DFT results

[rev-vdW-DF2 on r2SCAN+rVV10 geometries] single Fe atom on freestanding pristine monolayer HfS₂ in the 1T phase (remark: not checked against measurements; may not be converged): through-plane migration barrier across the sheet from the landing site = 2.92 eV
[RPBE on r2SCAN+rVV10 geometries] Y adatom on a free-standing 1H-WS₂ monolayer with a nearest-neighbour S divacancy in the top layer (remark: not checked against measurements): through-layer migration barrier for an atom landing on the upper face, relative to its landing site = 6.00 eV, permeation barrier through the sheet from the lower side, relative to the adsorption site where the atom lands = 3.67 eV
[RPBE on r2SCAN+rVV10 geometries] Ir adatom on free-standing 1T-phase PtSe₂ monolayer with a single Pt monovacancy (remark: not checked against measurements; a trap on the path costs more to leave; from below, a trap on the path costs more to leave; the highest hop lies on one face, not in the crossing; leaving the opening costs more): through-layer migration barrier for an atom landing on the upper face, relative to its landing site = 0.09 eV, permeation barrier through the sheet from the lower side, relative to the adsorption site where the atom lands = 1.56 eV
[r2SCAN+rVV10] single Co atom on freestanding pristine monolayer HfSe₂ in the 1T phase (remark: not checked against measurements; assumes that the spin changes freely): through-plane migration barrier across the sheet from the landing site = 1.60 eV, through-sheet diffusion barrier from the deepest site = 1.88 eV
[rev-vdW-DF2] one In atom on free-standing monolayer 1H-TaS2 with one Ta vacancy (remark: not checked against measurements; a trap on the path costs more to leave; the highest hop lies on one face, not in the crossing): through-plane migration barrier across the sheet from the landing site = 0.14 eV
[HSE06+rVV10 on r2SCAN+rVV10 geometries] Y adatom on freestanding h-BN (monolayer) with a four-atom pore, made by removing one N and its three neighbours, with each of the 6 rim atoms capped by a single H (remark: not checked against measurements): through-plane migration barrier across the sheet from the landing site = 0.89 eV, through-sheet diffusion barrier from the deepest site = 0.97 eV
[r2SCAN+rVV10] one Sn atom on free-standing graphene with a divacancy whose 4 rim atoms are replaced by O (remark: not checked against measurements): through-plane migration barrier across the sheet from the landing site = 1.96 eV
[r2SCAN+rVV10] one Rh atom on freestanding single-layer h-BN with an isolated B monovacancy (remark: not checked against measurements; leaving the opening costs more): through-plane migration barrier across the sheet from the landing site = 2.57 eV
[rev-vdW-DF2 on r2SCAN+rVV10 geometries] single Zr adatom on a free-standing pristine 1H-WS₂ monolayer (remark: not checked against measurements; assumes that the spin changes freely): through-plane migration barrier across the sheet from the landing site = 3.48 eV
[RPBE on rev-vdW-DF2 geometries] Ta single atom on a free-standing 1H-TaS₂ monolayer with a single O-for-S substitution in the top S layer (remark: not checked against measurements): through-layer migration barrier for an atom landing on the upper face, relative to its landing site = 2.41 eV, permeation barrier through the sheet from the lower side, relative to the adsorption site where the atom lands = 2.71 eV
[r2SCAN+rVV10] free-standing monolayer 1H-MoS₂ at 4% biaxial tension with two S vacancies, one in each face and as close as possible, plus one adsorbed W atom (remark: not checked against measurements; assumes that the spin changes freely): through-plane migration barrier across the sheet from the landing site = 1.79 eV
[r2SCAN+rVV10] one Au atom on a free-standing graphene monolayer with a divacancy and 4 substitutional N at its rim (remark: not checked against measurements; the atom falls into the opening, which then holds it; leaving the opening costs more): through-plane migration barrier across the sheet from the landing site = 0.00 eV
[rev-vdW-DF2 on r2SCAN+rVV10 geometries] single V atom on suspended 1H-MoS₂ monolayer with a 21.8° 5-7 tilt grain boundary having Mo-Mo bonds (remark: not checked against measurements; leaving the opening costs more): through-plane migration barrier across the sheet from the landing site = 0.38 eV
[HSE06-D3(BJ) on r2SCAN+rVV10 geometries] one Cl atom on free-standing monolayer h-BN with a divacancy (remark: r2SCAN+rVV10 missed the one such barrier measured; bonds of the sheet break open; only between two bound sites, not for getting free; leaving the opening costs more; partly strain, at r2SCAN+rVV10's lattice constant): through-sheet diffusion barrier measured from the landing position = 0.74 eV
[RPBE on rev-vdW-DF2 geometries] single Al atom on freestanding 1H-NbS₂ monolayer with one S vacancy in the top S layer (remark: not checked against measurements): through-layer migration barrier for an atom landing on the upper face, relative to its landing site = 2.05 eV, permeation barrier through the sheet from the lower side, relative to the adsorption site where the atom lands = 1.88 eV
[rev-vdW-DF2 on r2SCAN+rVV10 geometries] one Pb atom on free-standing monolayer 1H-WS2 with two neighbouring empty S columns (remark: not checked against measurements): through-plane migration barrier across the sheet from the landing site = 4.49 eV
[r2SCAN+rVV10] K adatom on a free-standing 1H-WS₂ monolayer with a nearest-neighbour S divacancy in the top layer (remark: not checked against measurements): through-layer migration barrier for an atom landing on the upper face, relative to its landing site = 9.78 eV, permeation barrier through the sheet from the lower side, relative to the adsorption site where the atom lands = 9.97 eV
[rev-vdW-DF2] individual Cu atom on a free-standing 1H-TaS₂ membrane with a single-atom Ta vacancy (remark: not checked against measurements; a trap on the path costs more to leave; leaving the opening costs more): through-plane migration barrier across the sheet from the landing site = 0.01 eV
[RPBE on r2SCAN+rVV10 geometries] one Pt atom on free-standing pristine graphene sheet under 6% biaxial tension (remark: not checked against measurements): through-plane migration barrier across the sheet from the landing site = 5.12 eV
[RPBE on r2SCAN+rVV10 geometries] single Mg atom on freestanding 1H-MoTe₂ monolayer with one Te vacancy in the top Te layer (remark: not checked against measurements; assumes that the spin changes freely): through-layer migration barrier for an atom landing on the upper face, relative to its landing site = 2.96 eV, permeation barrier through the sheet from the lower side, relative to the adsorption site where the atom lands = 1.36 eV
[r2SCAN+rVV10] one niobium atom on an unsupported 1H-MoSe₂ monolayer with a pair of selenium vacancies stacked directly above one another in the two faces (remark: not checked against measurements; leaving the opening costs more): through-plane migration barrier across the sheet from the landing site = 2.27 eV
[HSE06+rVV10 on r2SCAN+rVV10 geometries] single Ga atom on suspended 1H-MoS₂ monolayer with a 21.8° 5-7 tilt grain boundary having S-S bonds (remark: not checked against measurements; assumes that the spin changes freely): through-plane migration barrier across the sheet from the landing site = 1.33 eV
[HSE06+rVV10 on r2SCAN+rVV10 geometries] single sodium atom on free-standing graphene with a divacancy whose 4 rim atoms alternate N, O, N, ... (remark: not checked against measurements; leaving the opening costs more): through-plane migration barrier across the sheet from the landing site = 1.04 eV
[RPBE on rev-vdW-DF2 geometries] single Cs atom on freestanding 1H-TaS₂ monolayer with one S vacancy in the top S layer (remark: not checked against measurements): through-layer migration barrier for an atom landing on the upper face, relative to its landing site = 8.69 eV, permeation barrier through the sheet from the lower side, relative to the adsorption site where the atom lands = 8.68 eV
[rev-vdW-DF2 on r2SCAN+rVV10 geometries] isolated S atom on suspended monolayer h-BN with one N monovacancy, the relaxed defect's two sides differ, and one is called the upper (remark: r2SCAN+rVV10 missed the one such barrier measured; only between two bound sites, not for getting free; leaving the opening costs more; partly strain, at r2SCAN+rVV10's lattice constant): barrier to pass through the sheet from where it lands (from above) = 1.98 eV, barrier to pass through the sheet from where it lands (from below) = 1.98 eV
[rev-vdW-DF2 on r2SCAN+rVV10 geometries] Cr on free-standing 1L h-BN with a V_B under +6% biaxial strain (tensile) (remark: not checked against measurements; leaving the opening costs more): through-plane migration barrier across the sheet from the landing site = 0.30 eV
[rev-vdW-DF2 on r2SCAN+rVV10 geometries] one zirconium atom on a free-standing, defect-free hexagonal BN monolayer (remark: not checked against measurements; assumes that the spin changes freely): through-plane migration barrier across the sheet from the landing site = 4.91 eV
[RPBE on rev-vdW-DF2 geometries] one Ca atom on free-standing monolayer 1H-TaS2 with two S vacancies, one in each face and as close as they can be (remark: not checked against measurements; a trap on the path costs more to leave): through-plane migration barrier across the sheet from the landing site = 3.19 eV
[RPBE on r2SCAN+rVV10 geometries] single Sb atom on free-standing ML 1H-MoS₂ with a pair of nearest-neighbour vacant S columns (remark: not checked against measurements; leaving the opening costs more): through-plane migration barrier across the sheet from the landing site = 3.14 eV
[RPBE on r2SCAN+rVV10 geometries] lone lead (Pb) atom on free-standing monolayer hexagonal BN with a single B vacancy whose 3 surrounding atoms are O-substituted (remark: not checked against measurements; assumes that the spin changes freely): through-plane migration barrier across the sheet from the landing site = 5.45 eV
[rev-vdW-DF2 on r2SCAN+rVV10 geometries] individual Ag atom on a free-standing 1H-MoS₂ membrane with a single-atom Mo vacancy (remark: not checked against measurements; leaving the opening costs more): through-plane migration barrier across the sheet from the landing site = 0.03 eV
[HSE06+rVV10 on r2SCAN+rVV10 geometries] single W atom on suspended single-layer 1T-PtS₂ with one V_S in the top face (remark: not checked against measurements; a trap on the path costs more to leave; from below, a trap on the path costs more to leave; assumes that the spin changes freely): through-layer migration barrier for an atom landing on the upper face, relative to its landing site = 2.72 eV, permeation barrier through the sheet from the lower side, relative to the adsorption site where the atom lands = 0.34 eV